Calculated properties

Within MS0, monoclinic BiTaSe₄ [C2/m] (with the lattice vectors of BiTaS₄) is found to have a calculated bandgap energy of 0.0 eV.
NbPt3S8 [P-3m1] (+3.6% biaxial strain in the (0001) plane) was studied in GFN1-xTB (tight binding) (remark: doubtful: it relaxed to a cell whose proportions differ from the given one's by over 8%), where its electronic density of states near the Fermi level (within about 0.4 eV) equals 0.637 states/eV per atom, its strain energy equals 12.08 meV per atom and its ⟨σ∥⟩ (tension positive) equals 3.214 GPa.
Within LDA, rhombohedral Au₃Cu₂ [R3̄m] (remark: doubtful: it includes the strain energy of another functional's geometry) is found to have a heat of formation of 0.1 eV per atom.
MgCd2Zn3S6 [P3m1] (+2% biaxial strain in the (11-20) plane) was studied in HSE06, where its a equals 4.008 Å, its c-axis lattice parameter equals 19.96 Å, its mass per unit volume equals 3.883 g/cm3, its ⟨dNN⟩ equals 2.424 Å, its minimum first-shell distance around S equals 2.367 Å and its longest S–X distance (X = first-shell neighbor) equals 2.567 Å.